Calculated properties

Calculations on TiZr2MoB8 [Pmmm] with WC yield a density of states within about 0.4 eV of the Fermi level of 0.252 states/eV per atom.

Calculations on GaB12C2 [R-3m] with rSCAN yield a density of states within about 0.4 eV of the Fermi level of 0.123 states/eV per atom.

Calculations on Ti3VO8 [Cmmm] (+2.4% biaxial strain in the (001) plane) with WC (remark: doubtful) yield a density of states within about 0.4 eV of the Fermi level of 0.292 states/eV per atom and a spin polarisation near the Fermi level of 82.29 %.

With PBEsol, we obtain for KCd13 [Fm-3c] a density of states within about 0.4 eV of the Fermi level of 0.240 states/eV per atom.